Calculated properties

wet-etch step in which F⁻(aq) cleaves the Si-Si bond of SiH$_2$(OH)-Si(GeH$_3$)$_3$ (cluster model of SiGe), 1 M etchant, 3 more waters treated explicitly, associative channel
functional: PBE0-D3(BJ)/SMD//B3LYP-D4
remark: this method missed its lab check; the change with temperature is unreliable
log10 of the Eyring rate per bond in s⁻¹ (80 °C, 1 mol/L of etchant): 4.4

wurtzite InN, P interstitial ($\mathrm{P_{i}}$), with Δμ_P = -1.29 eV relative to the elemental phase
functional: r2SCAN with HSE06 band edges + a hydrogenic model with r2SCAN's band mass
remark: an unsure finite-size correction; a lower state may be missing; not checked against measurements
formation energy with Fermi level at valence band top (charge +4): -0.10 eV
formation energy with Fermi level at valence band top (charge +3): 0.49 eV
formation energy with Fermi level at valence band top (charge +2): 1.12 eV
formation energy with Fermi level at valence band top (charge +1): 1.77 eV
formation energy with Fermi level at valence band top (charge 0): 2.45 eV

Ti4 cluster adsorbed on clean AlN(10$\bar{1}$0), best structure from the search, no reaction with the substrate
functional: rev-vdW-DF2
remark: the same calculation in r2SCAN+rVV10 missed its lab check; the flat form isn't level
binding energy per atom against isolated adatoms (positive if bound): 0.51 eV
energy to detach one atom as an isolated adatom: 0.74 eV
energy per atom relative to the bulk metal: 0.83 eV
binding energy per atom against free atoms (positive if bound): 4.55 eV

dissociation of adsorbed HCO into CO* and H* on Al-terminated θ-CuAl$_2$(001)
functional: harmonic transition-state theory on RPBE//rev-vdW-DF2
log10 of the forward rate constant in s⁻¹ (200 °C): 0.3
log10 of the forward rate constant in s⁻¹ (300 °C): 2.6
log10 of the forward rate constant in s⁻¹ (400 °C): 4.3
log10 of the backward rate constant in s⁻¹ (300 °C, per site at unit coverages): 13.1

amorphous HfO$_2$ with 6.7 OH/nm², reaction O-H* + MoOF4 → O-MoOF3* + HF, A = 1.19 nm² per cell
functional: HSE06-D3(BJ)//r2SCAN+rVV10
remark: r2SCAN+rVV10 missed its lab check on barriers; one patch of a glass that a learned potential made; the products lie above the transition state; the saddle covers only part of the step
transition-state energy (relative to the separated reactants): -1.50 eV

an antiparallel bilayer of SnS2 in AbC AcB stacking, under a vertical pressure of 8 GPa, sites lettered from the bottom, anions in capitals
functional: LDA
remark: not checked against measurements
interlayer spacing between the facing atomic planes: 2.221 Å
electrostatic potential step (vacuum above minus below): 112.3 mV
interlayer shear mode of rigid layers: 45.6 cm-1
interlayer breathing mode of rigid layers: 74.3 cm-1
mean electrostatic potential at the upper layer's atoms minus the lower's: 112.1 mV

clean Ru(0001) surface, reaction [C6H17N2Si]* + Hf(OtBu)4 → OtBu* + [C6H17N2Si]Hf(OtBu)3* (Hf(OtBu)4 = tetrakis(tert-butoxo)hafnium) at a full inhibitor layer of bis(dimethylamino)dimethylsilane (bound by SiMe2(NMe2)2 → SiC6H17N2* + ½ H2; 1.9 per nm²), less one molecule per cell,, 10 Pa gas pressure, 1.57 nm² cell
functional: transition-state theory on optB88-vdW//r2SCAN+rVV10
remark: not checked against measurements; from a constrained structure, not a true saddle; with estimated vibrations
log10 of the rate constant of the reaction from the adsorbed state in s⁻¹ (250 °C): -17.8

an O vacancy near the interface of amorphous Al2O3 on amorphous InGaZnO4, 2.4 Å into the amorphous InGaZnO4 from interface 1, total charge 0, reaction: the O vacancy + H2 → 2 H on its cations
functional: HISS
remark: one path at one site in one model; not checked against measurements
reverse barrier: 1.70 eV